At the HSE06 level, a neutral Al-on-Zn antisite (site 1 of 2) in Zr4Zn3Al (P4/mmm) (32-atom cell, from the pure elements) (remark: doubtful: it includes the strain energy of another functional's geometry) shows an E_form of -0.43 eV.